Calculations on an In atom (neighbours O at 2.04, 2.11, 2.18, 2.21 and 2.23 Å; nearest metal Zn at 3.03 Å; 4.99 Å from the defect) at an O vacancy (charge +1; the missing O was bonded to 3 In; nearest metals In at 2.1 Å, In at 2.2 Å, In at 2.3 Å, Zn at 2.9 Å and Ga at 3.4 Å) in a-InGaZnO4 (cooling rate 3 K/ps) with HSE06 on r2SCAN geometries (remark: a learned potential made the glass; this form is never the stable one in HSE06) yield a s-projected atomic spin population (PAW sphere) of 0.009 electrons, a n_p↑ − n_p↓ within the atomic PAW sphere of 0.006 electrons and a n_d↑ − n_d↓ in the atom's PAW sphere of 0.001 electrons.

Calculations on the reaction C6H17N2Si* + H2O → SiMe2(NMe2)2 + OH* at a full inhibitor layer of bis(dimethylamino)dimethylsilane (bound by SiMe2(NMe2)2 → SiC6H17N2* + ½ H2; 1.9 per nm²) on bare ruthenium(0001) (1.57 nm² periodic slab model) with r2SCAN+rVV10 (remark: the reference surface relaxed to a lower form) yield a ΔZPE‡ relative to the separated reactants of -0.08 eV.